| Compound | Symmetry | System | Theory | I Bader charge [e] | Volume of the I atom's Bader basin [Å³] |
|---|---|---|---|---|---|
| CuAl2 | I4/mcm | V_Cu–I complex, I coordination: 3 Cu + 10 Al, one Al atom shifted from Al site to Cu site | DFT (r2SCAN) | -0.76 | 26.2 |